Computed values

compound  space group  case  functional  remark  result
BeCdSeTe  Pmm2  uniaxial strain ε = +0.5% along [001]  rMS-RPBEl  -  energy relative to the unstrained cell 0.071 meV/atom; uniaxial stress, positive in tension 0.271 GPa
Al5PAs3Sb  Imm2  -  HSEsol  -  computed band gap 1.66 eV
IrAgSn4  P4/mmm  -  MS-B86bl  -  energy of formation -0.15 eV/atom
La5Ag  P4/mmm  (110) biaxial strain, ε = +3%  HSE12s  -  volume 37.0 Å³/atom
CaHfGeO5  C2/c  -  r²SCAN  -  static permittivity 21.5
Fr2Na3I2Br3  C2/m  -  GGA-PBEsol  -  energy of formation -1.61 eV/atom
CsLuScF7  Amm2  -  LDA  doubtful: it includes the strain energy of another functional's geometry  energy of formation -4.01 eV/atom
CaHf2Ir2  I4/mmm  -  MACE-MPA-0 (machine-learned potential)  -  bulk modulus 110 GPa
Cs3TaS4  I-43m  -  LDA  without LO-TO splitting  top optical phonon 429 cm-1
rhombohedral Ca3SiO5  R3m  -0.5% uniaxial strain along [0001]  HSE  -  computed band gap 4.80 eV
ZrNbSiC  P-6m2  on the lattice of ZrNbAlC  r2SCAN-L  -  density of states within about 0.2 eV of the Fermi level 0.526 states/eV per atom
Pd7Cd  Fm-3m  uniaxial strain ε = +1.2% along [110]  MACE-MPA-0 (machine-learned potential)  without LO-TO splitting  top optical phonon 202 cm-1